Zn₃BeSe₄ [R3m, no. 160] | DFT (r2SCAN) | phononic thermal conductivity κph parallel to the crystallographic a axis at 300 K from the BTE at the r2SCAN level 16.24 W/(m K) | b-axis κl at T = 300 K obtained by solving the BTE with the r²SCAN functional 16.24 W/(m K) | κph ∥ c (300 K, BTE, r2SCAN) 14.12 W/(m K) | Λ at κ_cum/κL = 0.5 (r2SCAN phonon BTE, 300 K) 198.9 nm | directionally averaged lattice thermal conductivity κl at 300 K for a monoisotopic composition (Peierls–Boltzmann equation, r2SCAN) 16.32 W/(m K) | relative weight of four-phonon processes in the scattering of heat-conducting phonons at 300 K (r2SCAN Boltzmann transport) 12.6 %
NaMg₂Al₆VSi₆O₁₉(BO₃)₃(OH)₃ [Cm, no. 8] | DFT (r2SCAN) | ΔEf -2.88 eV per atom